Within rev-vdW-DF2, rhombohedral Bi2Te3 (R-3m) is found to have a density of 7.56 g/cm³ and an energy above competing phases of -46 meV/atom. As measured, it has a density of 7.73 g/cm³ (298 K).
In4EuLa (#194) was studied in r2SCAN, where its density equals 7.21 g/cm³, its energy above competing phases equals 37 meV/atom, its cohesive energy equals 3.24 eV/atom and its states at Fermi level equals 0.64 per eV per atom.